Task: estimate the r2SCAN result for Zr$_{3}$IrPd$_{2}$ [Cmmm].
Answer: bulk modulus K 158 GPa